Pb2TeS in P4/mmm
functional: LDA
cell volume per atom: 28.6 Å3/atom

TiNiCu2 in P21/m
functional: PBEsol
calculated band gap: 0.00 eV